Computed values

Calculations on paraelectric antimony sulfoiodide with OFR2 yield an isotropic shear modulus of 10.7 GPa, an isotropic Young's modulus of 26.6 GPa, a Poisson's ratio (polycrystalline average) of 0.243, a single-crystal elastic constant C11 of 25.4 GPa, a single-crystal elastic constant C12 of 8.9 GPa and a single-crystal elastic constant C13 of 7.0 GPa.
With r2SCAN, we obtain for Na2Mg(CO3)2 (R-3) an isotropic shear modulus of 42.3 GPa, an isotropic Young's modulus of 107 GPa, a Poisson's ratio (polycrystalline average) of 0.271, a single-crystal elastic constant C11 of 188 GPa, a single-crystal elastic constant C12 of 48.6 GPa and a single-crystal elastic constant C13 of 36.8 GPa.
With PBE+D3, we obtain for SrGeO3 (Pm-3m) an isotropic shear modulus of 124 GPa, an isotropic Young's modulus of 298 GPa, a Poisson's ratio (polycrystalline average) of 0.207, a single-crystal elastic constant C11 of 300 GPa, a single-crystal elastic constant C12 of 105 GPa and a single-crystal elastic constant C13 of 105 GPa.
With HSE06, we obtain for MnB4 (P21/c) an isotropic shear modulus of 278 GPa, an isotropic Young's modulus of 632 GPa, a Poisson's ratio (polycrystalline average) of 0.136, a single-crystal elastic constant C11 of 583 GPa, a single-crystal elastic constant C12 of 81.5 GPa and a single-crystal elastic constant C13 of 109 GPa.